- C10H4Br2N4S4 in P2_1/c, at 4 gigapascals: HSE06+D3(BJ) calculated energy gap 1.88 eV